Computed values

Compound, System, Theory, Result
gaseous SiBr3, -, ωB97X-D3(BJ), electric dipole magnitude 0.45 D
isolated neutral Ne–Zr atom pair, "lowest electronic state found, positive when Zr carries the partial positive charge", scalar-relativistic r2SCAN, net electric dipole at a pair distance of 0.5 Å 3.13 D; net electric dipole at a pair distance of 0.6 Å 0.16 D; net electric dipole at a pair distance of 0.7 Å 1.10 D; net electric dipole at a pair distance of 0.8 Å 0.44 D; net electric dipole at a pair distance of 0.9 Å -0.04 D; net electric dipole at a pair distance of 1 Å -0.73 D
gaseous CoBr2, name: cobalt dibromide, ωB97M-V without VV10//ωB97X-D3(BJ), permanent dipole moment (PDM) 0.00 D
gaseous LaBr3, name: lanthanum tribromide, ωB97M-V without VV10//ωB97X-D3(BJ), permanent dipole moment (PDM) 1.51 D